First-principles data

Q: What does HSE06 on r2SCAN geometries give for a Ga atom (bonded to 4 O; to 6 O without the defect; 2.54 Å from the defect) at an O vacancy (charge 0; the missing O was bonded to 3 In and 1 Ga; nearest metals In at 1.5 Å, In at 2.4 Å, Ga at 2.5 Å, In at 2.6 Å and In at 2.8 Å) in amorphous In-Ga-O with In:Ga = 3:1 (remark: such values missed their lab check; a learned potential made the glass; it may ionize in a larger cell; includes a lasting rearrangement of the glass)?
A: The gallium-71 quadrupolar coupling C_Q is 27.7 MHz.

Q: What does rev-vdW-DF2 give for EtCpH adsorbed on Al/Ru-terminated RuAl(110) (EtCpH: 1-ethylcyclopentadiene) (remark: this method missed its lab check on binding energies)?
A: The adsorption Gibbs free energy ΔG$_{ads}$(T, p) at T = 200 °C and p = 10 Pa, harmonic approximation is -0.75 eV, the adsorption Gibbs free energy ΔG$_{ads}$(T, p) at T = 300 °C and p = 10 Pa, harmonic approximation is -0.45 eV and the adsorption Gibbs free energy ΔG$_{ads}$(T, p) at T = 400 °C and p = 10 Pa, harmonic approximation is -0.15 eV.

Task: estimate the DFT (r2SCAN) result for NaCl [Fm-3m] (in shear on (110) along [1-10], other stresses relaxed).
Answer: G (small strain) 23.9 GPa

Task: estimate the r2SCAN+rVV10 result for the etch step (*NH)2(*O)SiF + HF(g) + NH3(g) → (*NH)2SiF2 + *OH + NH3(g) (HF breaking the Si-O back bond, with NH3 as the proton's relay) on amorphous Si$_2$N$_2$O with surface concentrations [NH$_2$] = 1.7 nm⁻², [OH] = 3.4 nm⁻² and [NH] = 3.4 nm⁻² (at the Si that starts bonded to F at 1.59, O at 1.64, N at 1.69 and N at 1.71 Å, whose 1.64 Å bond breaks, 1.18 nm² cell) (remark: a proton is already shared or passed in the adsorbed state; one patch of a glass that a learned potential made; one site of one small amorphous model; the surface is metastable, as it has a lower form).
Answer: ZPE correction to the activation energy from the adsorbed state 0.12 eV and ZPVE correction to ΔE$_{coads}$ of the two molecules in the pre-reaction state 0.13 eV

Task: estimate the r2SCAN+rVV10//rev-vdW-DF2 result for the reaction Co(iPr-amd)2(g) + Si2H6(g) → CoSi2(s) + 4 CH3CCH(g) + 2 CH3CN(g) + 9 H2(g) + N2(g) (iPr-amd: N,N'-diisopropylacetamidinate) (remark: this method missed its lab check, putting depositions too far uphill).
Answer: electronic reaction energy ΔE$_r$ 12.57 eV, ΔG$_{rxn}$ (200 °C, each gas at 1 bar) 0.97 eV, ΔG$_{rxn}$ (300 °C, each gas at 1 bar) -1.03 eV and ΔG$_{rxn}$ (400 °C, each gas at 1 bar) -3.03 eV

Task: estimate the r2SCAN on r2SCAN+rVV10 geometries result for one H2O molecule in MgAl$_2$O$_4$ in the amorphous state (at one cell's lowest site, centred 2.02 Å from the nearest atom of the undisturbed glass, closest contact H to O 1.50 Å) (remark: not checked against measurements; a learned potential made the glass; bonds of the glass change; for the intact gas, which may also react with the glass).
Answer: solution energy (relative to the free gas, negative if bound) -1.03 eV

Q: What does DFT (r2SCAN) give for Si at the Σ3 (111)[1-10] symmetric tilt grain boundary (coherent twin) in fcc Al (substituting for Al, 7.24 solute atoms per nm²) (remark: the solute's site lies off the boundary plane)?
A: The min. Si-Al interatomic distance, d$_{min}$ is 2.77 Å, the minimum Si-Si internuclear distance is 2.82 Å and the expansion normal to the boundary relative to the clean boundary is -0.16 Å.

Task: estimate the PBEsol on HSE06 geometries result for a F$_{O}$-S$_{O}$ pair in α-quartz SiO$_2$ [P3$_2$21] (charge 0, spin 1/2, about C1 symmetry, nucleus: Si with 2 O at 1.62 to 1.64 Å and 1 S at 2.11 Å, with the most spin) (remark: this charge is never the stable one; the isotropic part lacks core polarization).
Answer: A$_{iso}$(²⁹Si) -1015 MHz and anisotropic ²⁹Si hyperfine constant b (A∥ = a + 2b) -54.4 MHz

Task: estimate the r2SCAN (VASP) result for N substituting for P at the (111) coherent twin boundary in BP [F-43m] (a rotation twin, charge 0, relative to its site in the bulk) (remark: not checked against measurements).
Answer: relative energy of the site with local hexagonal stacking 1.0 Å from the fault midplane on the cation-face side 0.100 eV, relative energy of the site in a cubic-stacked layer 1.6 Å from the fault centre towards the anion-terminated face 0.018 eV, segregation energy in a cubic-stacked layer 3.6 Å from the fault centre towards the cation face 0.024 eV, relative energy of the site in a cubic-stacked layer 4.3 Å from the fault centre towards the anion-terminated face 0.002 eV and relative energy of the site in a cubic-stacked layer 6.9 Å from the fault centre towards the anion-terminated face 0.000 eV

Task: estimate the r2SCAN ΔSCF on r2SCAN+rVV10 geometries result for a surface Cu atom (bonded to O, and to O of the adsorbate; 0.6 Å below the adsorbate-free surface's top heavy atom) beside intact adsorbed acetic acid on clean Cu$_2$O(111) surface (coverage 0.81 per nm²) (remark: its lab check passed, but had no case like this; another termination may be more stable; the surface is metastable, as it has a lower form; includes a rearrangement of the slab; less sure for a transition metal in a compound).
Answer: Cu 2p3/2 binding energy shift relative to the substrate peak 0.27 eV, Cu 2p3/2 core-level shift excluding final-state screening, relative to the same line of the substrate -0.11 eV and relaxation contribution to the Cu 2p3/2 chemical shift with respect to the substrate peak 0.38 eV

Task: estimate the DFT-PBEsol result for the band of the antisymmetric deformation of CH3 bonded to N (12 modes per cell) at the reacting site after the step N-H* + Hf(NMe2)4 → N-Hf(NMe2)3* + HNMe2 on β-Si$_3$N$_4$(10-10) with NH$_2$ and NH coverages of 4.5 and 4.5 nm⁻² (1.3 nm² cell) (remark: not checked against measurements; the product may have lower forms; rough, from few k-points).
Answer: in-plane infrared intensity I$_x$ + I$_y$ per cell 73 km/mol

Q: What does hybrid DFT (HSE06) give for an As atom (bonded to 3 Ga at 2.44 to 2.48 Å; 0.0 Å from the defect's centre; 1.1 Å into the GaAs from the interface) at an As dangling bond (backed by three Ga) (charge 0; spin moment 1 μB; 1.1 Å into the GaAs from the interface) in a stack of HfO$_2$ on (110)-oriented GaAs (remark: one small model of the interface)?
A: The ground-state IAO charge of As is -0.04 e.

Q: What does optB88-vdW on rev-vdW-DF2 geometries give for an ordered monolayer of the amine C6H7N (R-NH2 → RNH2*, R = phenyl) on Au(111) (clean surface) (4.58 molecules per nm², 2 per cell) (remark: this kind of calculation missed its lab check; such changes were mostly too negative; noisy by about 0.05 eV; without the herringbone reconstruction; no molecule is bonded to the surface)?
A: The work function shift ΔΦ on coating is -0.72 eV.

Task: estimate the RPBE ΔSCF on r2SCAN+rVV10 geometries result for a surface Co atom (bonded to 9 Co, and to 2 C and Mo of the adsorbate; 0.3 Å above the adsorbate-free surface's top heavy atom) beside intact adsorbed Mo(C6H6)2 on adsorbate-free Co (0001) facet (coverage 1.19 per nm²) (remark: its lab check passed, but had no case like this; partly dissociated, with a bond stretched by over 18%; its calibration, in a metal, may not carry over; about the mean of a spin-split line).
Answer: Co 2p3/2 BE (vs. E$_F$, one-point calibration to experiment) 778.17 eV

Task: estimate the HSE06 ΔSCF on r2SCAN+rVV10 geometries result for a surface O atom (bonded to 2 Zr, and to Si of the adsorbate; level with the adsorbate-free surface's top heavy atom) beside intact adsorbed trisilylamine on bare (-111) surface of monoclinic ZrO$_2$ (coverage 0.75 per nm²) (remark: its lab check passed, but had no case like this; at best metastable, as a reacted form is lower).
Answer: binding energy E$_b$ of the oxygen 1s level with respect to the vacuum level of the surface without adsorbates (calibrated to one measured line) 535.13 eV and O 1s binding energy shift relative to the substrate peak -0.05 eV

Task: estimate the HSE06 on r2SCAN geometries result for an O atom (bonded to 4 In; 2.98 Å from the defect) at interstitial H (charge -1; as a hydroxyl; nearest metals Zn at 2.5 Å, In at 2.6 Å, In at 2.6 Å, Ga at 2.6 Å and In at 2.9 Å) in a-InGaZnO (In:Ga:Zn = 3:1:1) (remark: such values missed their lab check; a learned potential made the glass; metals trap two of the electrons, and in HSE06 such forms are almost never as stable as charge +1; includes a lasting rearrangement of the glass).
Answer: nuclear quadrupole coupling constant C_Q of ¹⁷O 2.07 MHz

Task: estimate the r2SCAN+rVV10 result for a shorted FeCAP made of (001)-oriented Pca21 Hf$_{0.5}$Zr$_{0.5}$O$_2$ and (100)-oriented, oxygen-terminated RuO$_2$ electrodes (8 cation planes thick, ordered alloy, rutile RuO2 strained to fit the film, abrupt single-domain model, polarization counted from cubic fluorite, with 1/2 O removed for each outermost cation at its top interface, polarized away from the top interface, at the interface that the polarization points toward) (remark: not checked against measurements; the film reconstructed here).
Answer: Zr(film)–Ru(electrode) contacts per unit interface area 7.6 per nm², shortest Zr(film)–Ru(electrode) distance 2.93 Å and avg. contact length, film Zr to electrode Ru 3.20 Å

Q: What does HSE06-D3(BJ)//r2SCAN+rVV10 give for the etch step (*Si)Si(OH)3 + HF(g) → *SiH + SiF(OH)3(g) (HF breaking the last Si-Si back bond; once the site has reacted with 2 H2O) on H-Si(110) surface with each top Si atom singly terminated (1.25 nm² cell) (remark: r2SCAN+rVV10 missed its lab check on barriers)?
A: The activation energy from the adsorbed state is 1.69 eV and the TS energy relative to isolated reactants is 1.23 eV.

Task: estimate the HISS result for a Ti$_{In}$-v$_{In}$ pair in bixbyite In$_2$O$_3$ (on the In site with 6 O neighbours at a mean 2.18 Å and the In site with 6 O neighbours at a mean 2.19 Å, net spin 2 μB at charge +2 and 1 μB at charge +1) (remark: the same atoms are lower as another defect; such values missed their lab check).
Answer: vertical emission energy for recombination of a conduction band electron with the defect in charge state +2 1.20 eV

Q: What does LAK on r2SCAN geometries give for R-3c α-Ga$_2$O$_3$ with 1.56% Ti_Ga (Ti concentration 6.5×10²⁰ cm⁻³) (periodic array of neutral dopants, at the undoped r2SCAN lattice, site symmetry 1, no spin-orbit coupling) (remark: not checked against measurements; another form is close in energy, and other methods may prefer it; one dopant per cell can't show mixed charge states)?
A: The host-band free-carrier density normalised to the dopant density is 0.00.

Task: estimate the DFT (r2SCAN) result for a Zn atom (bonded to 5 O; 3.90 Å from the defect) at an O vacancy (charge 0; the missing O was bonded to 3 In and 1 Ga; nearest metals In at 1.5 Å, Ga at 1.8 Å, In at 2.3 Å, In at 2.4 Å and Zn at 3.0 Å) in a-InGaZnO (In:Ga:Zn = 3:1:2) (remark: such values missed their lab check; a learned potential made the glass; it may ionize in a larger cell; the sign means little, as η is near 1).
Answer: QCC C_Q for Zn-67 -13.9 MHz and quadrupole asymmetry parameter η 0.99

Q: What does PBEsol ΔSCF on r2SCAN+rVV10 geometries give for a surface N atom (bonded to 3 Al, and to Mo of the adsorbate; level with the adsorbate-free surface's top heavy atom) beside reacted MoF6 (split into F4Mo (on Al and N) and 2 × F (on Al)) on clean AlN(10-10) surface (coverage 1.08 per nm²) (remark: its lab check passed, but had no case like this; other products may be lower; less sure, as electrons probably drifted into a level that the hole pulls down)?
A: The binding energy E$_b$ of the nitrogen 1s level with respect to the vacuum level of the surface without adsorbates (calibrated to one measured line) is 402.28 eV and the N 1s binding energy shift relative to the substrate peak is 0.93 eV.

Task: estimate the DFT (r2SCAN) result for crystalline GaAlAs$_2$ (P-4m2) with 6.8×10²⁰ cm⁻³ of Zn impurities at 6.25% Ga-site occupancy (ordered alloy, periodic array of neutral dopants, at the undoped r2SCAN lattice, no spin-orbit coupling) (remark: the same calculation in HSE06 missed its lab check).
Answer: calculated host band gap change from the same number of free holes alone (jellium countercharge, no dopant atoms) 0.013 eV, optical gap widening in a charged cell of the undoped host with as many holes and a uniform negative background 0.275 eV, optical effective mass of the undoped host with the same number of holes in a jellium background 0.486 m_e and unscreened plasma energy E$_p$ of the host crystal with the same hole density compensated by jellium instead of dopant ions 1.39 eV

Task: estimate the rev-vdW-DF2 result for S adatom on freestanding monolayer 1T-PtSe$_2$.
Answer: stable defect charge q (E$_F$ = midgap) 0.00 e